| Compound | System | Method | Remark | Result |
|---|---|---|---|---|
| GeSe glass | one H2O molecule, at one cell's bottleneck, centred 1.98 Å from the nearest atom of the undisturbed glass, closest contact H to Se 2.06 Å | r2SCAN+rVV10 | a learned potential made the glass; a lower path may be missing | jump distance 3.5 Å; maximum displacement of any glass atom between the initial and final states of the hop 0.7 Å; E_m of that single hop from its higher-energy site (coarser settings) 0.26 eV; E_m of that single hop from its lower-energy site (coarser settings) 1.00 eV |
| gas-phase dissociative electron attachment e⁻ + Co(CO)2(NO)(thf) → Co(CO)(NO)(thf)⁻ (as loosely held pieces) + CO | thf: tetrahydrofuran | r2SCAN-D4//ωB97X-D3(BJ) | not checked against measurements | 0 K thermochemical limit for the reaction 0.89 eV |
| the reaction Ir(Me-amd)(CO)2* → Ir(Me-amd)(CO)* + CO* on Ir(111) precovered with 5.6 NH per nm² | 1.61 nm² cell, Me-amd: N,N'-dimethylacetamidinate | rev-vdW-DF2 | the layer has a lower arrangement that the search missed; the saddle has no imaginary mode on a rigid slab; the layer rearranges into a higher form than its reference, and a lower one may exist; the search may have missed a lower arrangement of the layer | Ir-C bond length in the transition state (breaking bond) 3.29 Å; q_Bader(ads) at the TS -0.54 e; ZPE correction to the forward barrier -0.04 eV |
| amorphous Ga-Zn-O with Ga:Zn = 2:1 | Zn atom (with a share of the trapped electrons; neighbours O at 1.98, 2.02 and 2.09 Å; nearest metal Ga at 2.37 Å; 3.27 Å from the defect) at interstitial H (charge -1; as a hydroxyl; nearest metals Ga at 2.4 Å, Ga at 2.4 Å, Ga at 2.6 Å, Ga at 2.9 Å and Ga at 3.0 Å) | r²SCAN | not checked against measurements; a learned potential made the glass; metals trap two of the electrons; includes a lasting rearrangement of the glass; without the cell's charged background, about 0.2 eV higher per unit of positive charge; with the core hole its sign may differ | initial-state chemical shift of the Zn 1s binding energy from its mean in the defect-free film 0.43 eV; initial-state Zn 1s core-level binding energy shift relative to the same atom in the defect-free structure 0.07 eV |
| reaction Co(tmeda)Cl2* + Si* → Co(tmeda)Cl* + SiCl* on Co/Si-terminated CoSi2(110) | tmeda: tetramethylethylenediamine | RPBE//rev-vdW-DF2 | this method puts whole depositions too far uphill | ΔE of reaction with adsorbates at infinite separation -1.45 eV |
| bare Au(100) following chlorine adsorption, 17.8 × 10¹⁴ cm⁻² Cl added | removal of one surface atom as AuCl(g), 1.34 nm² cell | r2SCAN+rVV10 | not checked against measurements; a lower structure may exist; a rebuilt layer, which a real surface needn't reach; an upper bound | lowest removal energy found among the sites, with any ligands supplied by the surface 2.25 eV |
| the aqueous cleavage of the Si-Si bond of SiH2F-SiH3 (a cluster model of silicon) by water (helped by H3PO4) | 3 further explicit waters, etchant at 1 mol/L, associative path | ωB97M-V/C-PCM//B3LYP-D4 | this method missed its lab check; the vibrations don't confirm a saddle | Gibbs free energy barrier at 25 °C (largest rise from the reactants or any preceding minimum) 111.9 kJ mol⁻¹; log10 of the reaction rate per bond in 1/s from the Eyring equation at 25 °C with 1 M etchant -6.8 |
| SiHCl3* → SiCl3* + H* on F-precovered, Si-terminated tetragonal MoSi2(112) (16.9 F/nm²) | 1.24 nm² cell | harmonic transition-state theory on r2SCAN+rVV10//rev-vdW-DF2 | the same calculation in rev-vdW-DF2 missed its lab check on clean surfaces' barriers; the surface itself rearranges; the layer rearranges into a higher form than its reference, and a lower one may exist; the layer has a lower arrangement that the search missed; may include a further rebuilding of the surface; further bonds break past the saddle | log10 of the reverse rate constant in s⁻¹ at 300 °C, per site at unit coverages -9.7 |
| bare WC(0001), ending in W | ordered monolayer of the carboxylic acid C13H26O2 (R-COOH → RCOO* + ½ H2, R = dodecyl), 3.9 molecules per nm², 2 per cell | optB88-vdW on rev-vdW-DF2 geometries | not checked against measurements; noisy by about 0.05 eV | surface work function prior to functionalisation 5.10 eV |
| SiH3-SiH3 as a silicon cluster model, Si-Si bond oxidized by H2O2(aq) | 4 further explicit waters, etchant at 1 mol/L, an alternative to the lowest path found, multistep oxidation | r2SCAN-D4/SMD//B3LYP-D4 | this method missed its lab check | Gibbs free energy barrier at 25 °C (largest rise from the reactants or any preceding minimum) 95.4 kJ mol⁻¹ |
| zinc-blende Si0.5Ge0.5 | Fe substituting for Si, an ordered alloy, charge 0, spin 2, about C3v symmetry, nucleus: Ge with 3 Si at 2.38 to 2.41 Å and 1 Fe at 2.43 Å, 2.43 Å from the atom with the most spin, mean of 3 alike | PBEsol on HSE06 geometries | not a gapped ground state in this method; the isotropic part lacks core polarization | ⁷³Ge Fermi contact hyperfine interaction -3.88 MHz; uniaxial part (A∥ − A_iso)/2 of the Ge-73 hyperfine tensor -1.06 MHz |
| a-Al2O3 (7.2 F/nm²) | surface Al atom (bonded to F and 4 O, and to N of the adsorbate; 1.7 Å below the adsorbate-free surface's top heavy atom) beside intact adsorbed SiMe2(NMe2)2, coverage 0.90 per nm² | PBEsol ΔSCF on r2SCAN+rVV10 geometries | its lab check passed, but had no case like this; one small patch, and a learned potential made the glass; the surface is metastable, as it has a lower form; its calibration, in a metal, may not carry over | E_B(Al 2p3/2) (adsorbate-free surface E_vac = 0, calibrated to one experimental line) 81.43 eV |